{"formula": "FeCrCN", "sg": "P3m1, #156", "case": "(0001) biaxial strain, ε = -0.8%", "xc": "DFT-PBE", "remark": "doubtful", "lattice constant c [Å]": 4.091, "longest N bond length in the first coordination shell [Å]": 2.098, "ε⊥ (normal to the (0001) plane) [%]": 0.769}